Calculated properties

L12 Fe3Pt in Pm-3m, (311) surface, 4.4 Å film by DFT (PBEsol) -> work function 4.76 eV
S5 Sc5 Si1(100) surface in C2/m, 16.5 Å film by BEEF-vdW -> work function 3.99 eV
Ac1 Al1 S3 in C2/m, Cl-on-S substitution (Cl_{S}) (next to 2 Al), 1 in 18 by r2SCAN meta-GGA -> substitution energy 1.33 eV
Ba1 Ca1 Ge2 Ni4(11-20) surface in P-6m2, 8.1 Å film by HSE06 hybrid DFT -> calculated band gap 0.00 eV